Hf$_{4}$CN$_{2}$ (space group P1), P1-ordered, unlike-pair fraction 25%
functional: r²SCAN
density: 13.20 g cm⁻³
⟨d$_{NN}$⟩: 2.231 Å
a-axis length: 6.194 Å
b lattice parameter: 6.226 Å
unit cell dimension c: 6.409 Å

ordered SrTa$_{0.5}$Nb$_{0.5}$NO$_{2}$ (space group P4cc)
functional: HSE06
density: 6.776 g cm⁻³
⟨d$_{NN}$⟩: 2.050 Å
a-axis length: 5.573 Å
unit cell dimension c: 8.538 Å